First-principles data

| compound | system | functional | remark | result |
|---|---|---|---|---|
| reaction Ru(chd)(CO)2* → Ru(CO)2* + chd* on Ru(10-11) | chd: 1,3-cyclohexadiene | harmonic transition-state theory on rev-vdW-DF2 | this method missed its lab check on barriers; only an estimate, as no saddle converged | log10 of the forward rate coefficient in s⁻¹ at 200 °C 6.4; log10 of the forward rate coefficient in s⁻¹ at 300 °C 7.7; log10 of the forward rate coefficient in s⁻¹ at 400 °C 8.6; base-10 logarithm of the per-site reverse rate constant in s⁻¹ at 300 °C and unit coverages 2.7 |
| reaction MoH2Cp2* + H* → MoHCp2* + H2* on Mo(111) | - | harmonic transition-state theory on rev-vdW-DF2 | this method missed its lab check on barriers; the barrier may be far too high, as the path may not begin at the reactant's lowest pose | log10 of the forward reaction rate per site in s⁻¹ at unit coverages and 200 °C -0.6; log10 of the forward reaction rate per site in s⁻¹ at unit coverages and 300 °C 1.8; log10 of the forward reaction rate per site in s⁻¹ at unit coverages and 400 °C 3.5; base-10 logarithm of the per-site reverse rate constant in s⁻¹ at 300 °C and unit coverages -4.0 |